Task: estimate the PET-OMat-S (machine-learned potential) result for Co3Ag3Sn2 in Pmm2 (+2% biaxial strain in the (100) plane).
Answer: E_strain 3.032 meV per atom and average in-plane stress (tensile positive) 1.391 GPa

Task: estimate the PBE result for TaTiN2 in Imm2 (+3% biaxial strain in the (010) plane).
Answer: mean atomic volume 10.9 Å^3/atom